Simulation summary

compound, case, theory, remark, Hf-177 isotropic HFCC [MHz], dipolar ¹⁷⁷Hf hyperfine coupling constant T (A∥ = a_iso + 2T) [MHz]
m-hafnium oxide, "osmium-on-hafnium substitution, charge 0, spin 1, about C1 symmetry, nucleus: Hf with 7 O at 2.04 to 2.29 Å, 3.35 Å from the atom with the most spin, mean of 2 alike", r²SCAN on HSE06 geometries, hardly checked against measurements for such a metal; the isotropic part lacks core polarization, 8.87, 0.46